We ran DFT (PBEsol) on D023 InPd3 (+1% axial strain in the [001] direction) and found that its V/N is 15.7 Å^3/atom. We ran r2SCAN+rVV10 on Cs2SrPb2Se4 (space group C2/m) and found that its V/N is 35.8 Å^3/atom. Experimentally, CaF2 (Fm-3m) has a thermal conductivity of 9.7 W/(m K). We ran PET-OMat-S (machine-learned potential) on cubic CaF2 and found that its average κL at 300 K is 7.081 W m⁻¹ K⁻¹ and its orientation-averaged phonon thermal conductivity at 300 K for isotopically pure material is 7.107 W m⁻¹ K⁻¹. When Ti3InN (space group Pm-3m) (+2% biaxial strain in the (001) plane) is calculated with DFT-LDA, the lowest zone-center optical phonon frequency (negative if imaginary) is 163.2 cm⁻¹.